Simulation summary

Calculations on an O vacancy with 2 N in place of 2 O beside it near the interface of amorphous SiO2 on amorphous InGaZnO4 (2.2 Å into the amorphous InGaZnO4 from interface 1) with TASK (remark: one site in one model; shallow levels aren't counted) yield a q(E_F = E_VBM), a-InGaZnO4 of 2 e and a stable charge state at the CBM of amorphous InGaZnO4 of 0.00 e.